Calculated properties

Crystal; Case; Method; Remark; Result
reaction between H₃PO₄ and Si(OH)₃(OSiF₃) in aqueous solution giving SiF₃(OP(O)(OH)₂) and Si(OH)₄; 1 molar in pure water, molecules treated as undissociated, explicit solvent omitted; ωB97M-V/C-PCM//B3LYP-D4; checked against only a few measurements; ΔG of reaction (25 °C) 25.8 kJ mol⁻¹
aqueous-phase reaction between H₂O₂ and Si(OH)₃(SiH₃) forming H₂O and Si(OH)₃(OSiH₃); 1 molar in pure water, molecules treated as undissociated, explicit solvent omitted; LC-ωPBE-D3(BJ)/SMD//B3LYP-D4; checked against only a few measurements; ΔG of reaction (25 °C) -535.5 kJ mol⁻¹
aqueous-phase reaction between Si(CH₃)₃(OSiH₃) and NH₃ forming Si(CH₃)₃(NH₂) and SiH₃(OH); 1 molar in pure water, molecules treated as undissociated, explicit solvent omitted; ωB97M-V/SMD//B3LYP-D4; checked against only a few measurements; "ΔG of reaction (25 °C) 59.7 kJ mol⁻¹; change in electronic energy on reaction 64.4 kJ mol⁻¹"
aqueous-phase reaction between H₂O and In(OH)₂(NH₂)(H₂O) forming NH₃ and In(OH)₃(H₂O); 1 molar in pure water, molecules treated as undissociated, explicit solvent omitted; PBE0-D3(BJ)/SMD//B3LYP-D4; checked against only a few measurements; ΔG of reaction (25 °C) 36.9 kJ mol⁻¹
the aqueous reaction Si(OH)2(OSiH3)(CH2CH3) + H2O → Si(OH)3(CH2CH3) + SiH3(OH); undissociated molecules at 1 mol/L in pure water, no explicit solvent; ωB97M-V/SMD//B3LYP-D4; checked against only a few measurements; "ΔG of reaction (25 °C) 6.6 kJ mol⁻¹; change in electronic energy on reaction 20.6 kJ mol⁻¹"
the aqueous reaction H2O2 + GeH(OH)2(GeH3) → H2O + Ge(OH)3(GeH3); undissociated molecules at 1 mol/L in pure water, no explicit solvent; DLPNO-CCSD(T)/CBS//B3LYP-D4 plus ωB97M-V/SMD solvation; checked against only a few measurements; ΔG of reaction (25 °C) -395.0 kJ mol⁻¹
the aqueous reaction NH2OH + Ta(O)(OH)2(OTa(O)(OH)2) → Ta(O)(OH)2(ONH2) + Ta(O)(OH)3; undissociated molecules at 1 mol/L in pure water, no explicit solvent; r2SCAN-D4/SMD//B3LYP-D4; checked against only a few measurements; ΔG of reaction (25 °C) -15.9 kJ mol⁻¹
conversion of HF + P(O)(OH)₂(OB(OH)₂) to H₃PO₄ + BF(OH)₂ in water; 1 molar in pure water, molecules treated as undissociated, explicit solvent omitted; LC-ωPBE-D3(BJ)/SMD//B3LYP-D4; "ωB97M-V favors borates' fluorination far too much, to judge by measurements; the continuum hydrates HF too weakly"; ΔG of reaction (25 °C) -30.9 kJ mol⁻¹
aqueous reaction Si(OH)(CH3)2(OSi(OH)3) + H3PO4 → Si(OH)(CH3)2(OP(O)(OH)2) + Si(OH)4; 1 molar in pure water, molecules treated as undissociated, explicit solvent omitted; r2SCAN-D4/SMD//B3LYP-D4; checked against only a few measurements; ΔG of reaction (25 °C) 1.4 kJ mol⁻¹
aqueous-phase reaction with reactants H₃PO₄ + Nb(O)(OH)₂(ONb(O)(OH)₂) and products P(O)(OH)₂(ONb(O)(OH)₂) + Nb(O)(OH)₃; 1 molar in pure water, molecules treated as undissociated, explicit solvent omitted; PBE0-D3(BJ)/SMD//B3LYP-D4; checked against only a few measurements; ΔG of reaction (25 °C) 1.8 kJ mol⁻¹
aqueous-phase reaction between HF and SiH₂(NH₂)(NHSiH₃) forming SiH₂F(NH₂) and SiH₃(NH₂); 1 molar in pure water, molecules treated as undissociated, explicit solvent omitted; DLPNO-CCSD(T)/CBS//B3LYP-D4 plus ωB97M-V/SMD solvation; "checked against only a few measurements; the continuum hydrates HF too weakly"; ΔG of reaction (25 °C) -76.8 kJ mol⁻¹
the aqueous reaction H3PO4 + [B(OH)3(OSiH3)]⁻ → [P(O)(OH)2(OB(OH)3)]⁻ + SiH3(OH); undissociated molecules at 1 mol/L in pure water, no explicit solvent; DLPNO-CCSD(T)/CBS//B3LYP-D4 plus ωB97M-V/SMD solvation; checked against only a few measurements; ΔG of reaction (25 °C) -43.7 kJ mol⁻¹
aqueous-phase reaction between H₂O and Si(OH)₂(CH₂Cl)(OSiH₃) forming SiH₃(OH) and Si(OH)₃(CH₂Cl); 1 molar in pure water, molecules treated as undissociated, explicit solvent omitted; DLPNO-CCSD(T)/CBS//B3LYP-D4 plus ωB97M-V/SMD solvation; checked against only a few measurements; ΔG of reaction (25 °C) 9.9 kJ mol⁻¹
aqueous-phase reaction between H₂O and SiCl(OH)₃ forming HCl and Si(OH)₄; 1 molar in pure water, molecules treated as undissociated, explicit solvent omitted; ωB97M-V/C-PCM//B3LYP-D4; checked against only a few measurements; ΔG of reaction (25 °C) -15.2 kJ mol⁻¹
aq. reaction yielding BH₂(NH₂) + Si(NH₂)₃(OP(O)(OH)₂) from Si(NH₂)₃(NHBH₂) + H₃PO₄; 1 molar in pure water, molecules treated as undissociated, explicit solvent omitted; r2SCAN-D4/SMD//B3LYP-D4; checked against only a few measurements; ΔG of reaction (25 °C) -97.8 kJ mol⁻¹
aqueous-phase reaction between Br₂ and In(OH)₂(NH₂)(H₂O) forming NH₂Br and InBr(OH)₂(H₂O); 1 molar in pure water, molecules treated as undissociated, explicit solvent omitted; PBE0-D3(BJ)/SMD//B3LYP-D4; checked against only a few measurements; ΔG of reaction (25 °C) -23.7 kJ mol⁻¹
formation of In(OH)₃(H₂O) and Zn(OH)₂(H₂O)₂ from H₂O and Zn(OH)(OIn(OH)₂(H₂O))(H₂O)₂ in aqueous solution; 1 molar in pure water, molecules treated as undissociated, explicit solvent omitted; PBE0-D3(BJ)/SMD//B3LYP-D4; checked against only a few measurements; ΔG of reaction (25 °C) 64.5 kJ mol⁻¹
the aqueous reaction H3PO4 + SiF2(OH)(OSiH3) → SiF2(OH)(OP(O)(OH)2) + SiH3(OH); undissociated molecules at 1 mol/L in pure water, no explicit solvent; DLPNO-CCSD(T)/CBS//B3LYP-D4 plus ωB97M-V/SMD solvation; checked against only a few measurements; ΔG of reaction (25 °C) 23.3 kJ mol⁻¹
aqueous reaction HF + H4O4Si2 (SMILES O[Si]1(O)O[SiH2]O1) → SiF(OH)2(OSiH2OH); 1 molar in pure water, molecules treated as undissociated, explicit solvent omitted; ωB97M-V/C-PCM//B3LYP-D4; checked against only a few measurements; ΔG of reaction (25 °C) -117.9 kJ mol⁻¹
aqueous-phase reaction between HF and TiF₃(NH₂) forming NH₃ and TiF₄; 1 molar in pure water, molecules treated as undissociated, explicit solvent omitted; ωB97M-V/C-PCM//B3LYP-D4; checked against only a few measurements; ΔG of reaction (25 °C) -74.5 kJ mol⁻¹
aqueous reaction H2O + H14OSi9 (SMILES O[Si]12[SiH2][SiH]3[SiH2][SiH]([SiH2][SiH]1[SiH2]3)[SiH2]2) → H16O2Si9 (SMILES O[Si]1(O)[SiH2][SiH]2[SiH2][SiH]([SiH3])[SiH2][SiH]1[SiH2]2); 1 molar in pure water, molecules treated as undissociated, explicit solvent omitted; ωB97M-V/C-PCM//B3LYP-D4; checked against only a few measurements; ΔG of reaction (25 °C) -79.2 kJ mol⁻¹
the aqueous reaction H2O + Mo(O)2(OH)(OMo(O)2(OH)) → Mo(O)2(OH)2 + Mo(O)2(OH)2; undissociated molecules at 1 mol/L in pure water, no explicit solvent; r2SCAN-D4/SMD//B3LYP-D4; checked against only a few measurements; ΔG of reaction (25 °C) 2.4 kJ mol⁻¹
aqueous-phase reaction between HF and SiH(OH)(GeH₃)₂ forming SiF(OH)(GeH₃)₂ and H₂; 1 molar in pure water, molecules treated as undissociated, explicit solvent omitted; ωB97M-V/SMD//B3LYP-D4; "checked against only a few measurements; the continuum hydrates HF too weakly"; "ΔG of reaction (25 °C) -109.9 kJ mol⁻¹; change in electronic energy on reaction -106.1 kJ mol⁻¹"
aqueous-phase reaction between Si(OH)₃(OCH₂CH₃) and HF forming CH₃CH₂OH and SiF(OH)₃; 1 molar in pure water, molecules treated as undissociated, explicit solvent omitted; PBE0-D3(BJ)/SMD//B3LYP-D4; "checked against only a few measurements; the continuum hydrates HF too weakly"; ΔG of reaction (25 °C) -43.2 kJ mol⁻¹
aq. reaction yielding H₂O + Si(OH)₃(OS(O)₂(OH)) from H₂SO₄ + Si(OH)₄; 1 molar in pure water, molecules treated as undissociated, explicit solvent omitted; DLPNO-CCSD(T)/CBS//B3LYP-D4 plus ωB97M-V/SMD solvation; checked against only a few measurements; ΔG of reaction (25 °C) 13.0 kJ mol⁻¹
aqueous-phase reaction between CH₃C(O)OOH and SiH₂(OH)(SiH₂PH₂) forming CH₃COOH and SiH₂(OH)(OSiH₂PH₂); 1 molar in pure water, molecules treated as undissociated, explicit solvent omitted; DLPNO-CCSD(T)/CBS//B3LYP-D4 plus ωB97M-V/SMD solvation; checked against only a few measurements; ΔG of reaction (25 °C) -545.1 kJ mol⁻¹
the aqueous reaction Si(NH2)3(N(CH3)2) + H3PO4 → CH3(NHCH3) + Si(NH2)3(OP(O)(OH)2); undissociated molecules at 1 mol/L in pure water, no explicit solvent; PBE0-D3(BJ)/SMD//B3LYP-D4; checked against only a few measurements; ΔG of reaction (25 °C) -105.6 kJ mol⁻¹
reaction between H₃PO₄ and Ga(OH)₂(SbH₂)(H₂O) in aqueous solution giving P(O)(OH)₂(OGa(OH)₂(H₂O)) and SbH₃; 1 molar in pure water, molecules treated as undissociated, explicit solvent omitted; DLPNO-CCSD(T)/CBS//B3LYP-D4 plus ωB97M-V/SMD solvation; checked against only a few measurements; ΔG of reaction (25 °C) -32.3 kJ mol⁻¹
aqueous-phase reaction between CH₃C(O)OOH and SiHF₂(OH) forming CH₃COOH and SiF₂(OH)₂; 1 molar in pure water, molecules treated as undissociated, explicit solvent omitted; DLPNO-CCSD(T)/CBS//B3LYP-D4 plus ωB97M-V/SMD solvation; checked against only a few measurements; ΔG of reaction (25 °C) -457.0 kJ mol⁻¹
aqueous-phase reaction between HF and GeH(GeH₃)₂(SiH₃) forming GeHF(GeH₃)₂ and SiH₄; 1 molar in pure water, molecules treated as undissociated, explicit solvent omitted; LC-ωPBE-D3(BJ)/SMD//B3LYP-D4; "checked against only a few measurements; the continuum hydrates HF too weakly"; ΔG of reaction (25 °C) -21.5 kJ mol⁻¹
the aqueous reaction HF + H10O7Si5 (SMILES O[Si]1(O)O[SiH2]O[SiH2]O[SiH2]O[SiH2]O1) → SiF(OH)2(OSiH2OSiH2OSiH2OSiH2OH); undissociated molecules at 1 mol/L in pure water, no explicit solvent; LC-ωPBE-D3(BJ)/SMD//B3LYP-D4; "checked against only a few measurements; the continuum hydrates HF too weakly"; ΔG of reaction (25 °C) -6.9 kJ mol⁻¹
aqueous-phase reaction between CH₃C(O)OOH and SiHF(SiH₃)₂ forming CH₃COOH and SiF(OH)(SiH₃)₂; 1 molar in pure water, molecules treated as undissociated, explicit solvent omitted; ωB97M-V/C-PCM//B3LYP-D4; checked against only a few measurements; ΔG of reaction (25 °C) -431.6 kJ mol⁻¹